Calculations on Ag2InF5 (silver indium fluoride) (space group Cmcm, #63) (under biaxial strain of +1% in the (010) plane) with DFT-PBEsol yield a hole eff. mass (directional harmonic avg.) of 3.220 mₑ.
With WC, we obtain for ordered Cs0.25K0.25Na0.5MgP (space group I4mm, #107) (remark: doubtful: it includes the strain energy of another functional's geometry) an enthalpy of formation of -0.66 eV atom⁻¹.
Calculations on InAl3Se4 (space group P63mc) (on the lattice of InAl3Te4) with rev-vdW-DF2 yield a lowest photon energy hν with α ≥ 10 μm⁻¹ of 2.290 eV, a 589 nm reflectivity of 26.86 %, a real part of the complex refractive index at 589 nm of 3.119, an extinction coefficient k at 589 nm of 0.305, a real part of the complex refractive index at 193 nm of 1.443 and an extinction coefficient k at 193 nm of 2.029.
With DFT-PBEsol, we obtain for CsCdIrCl6 (cesium cadmium iridium chloride) (space group P312, #149) a calculated density of 3.852 g/cm3, a ⟨d_NN⟩ of 2.489 angstrom, an a of 6.522 angstrom, a cell length c of 7.610 angstrom and an average distance from the Cd site to its 6 nearest neighbors of 2.633 angstrom.
Calculations on CaPt2ZnSi (calcium platinum zinc silicide) (space group P4/nmm, #129) with DFT-PBEsol yield an average volume per atom of 17.5 A^3/atom.
With vdW-DF3-opt2, we obtain for the Ba-Mg-Cu-Bi compound Ba3Mg2Cu2Bi4 (space group P-3m1, #164) a c44 of 26.46 GPa, a VRH Poisson's ratio of 0.240, a polycrystalline longitudinal sound velocity of 3.240 km/s, a polycrystalline transverse sound velocity of 1.894 km/s and a Debye characteristic temperature from elastic data of 197.6 K.
Calculations on the Cu-Au-Sn compound Cu5Au5Sn2 (space group P2, #3) with DFT-r2SCAN yield a shortest Sn–neighbor distance in the first coordination shell of 2.711 angstrom and a distance from Sn to its farthest first-shell neighbor of 2.969 angstrom.
Calculations on WV4C4N (space group R-3m, #166) with DFT-r2SCAN yield a bulk modulus of 329 GPa.